Simulation summary

formula; symmetry; method; net moment [μB/atom]
magnesium metastannate (MgSnO3); #62; hybrid DFT (HSE06); 0.00
Yb9Sn3O2; P-3m1; DFT (r2SCAN); 0.00
strontium orthogermanate (Sr2GeO4); #14; DFT (r2SCAN); 0.00
BaAs; P-62m; DFT (r2SCAN); 0.00
La6CoHg2; Amm2; DFT (r2SCAN); 0.00
Ba3Al3Si2; Cmcm; DFT (r2SCAN); 0.00
N1 Ta1 Ti1; #156; DFT (PBEsol); 0.00
Nb3Mo3SnGe; R3; DFT (r2SCAN); 0.00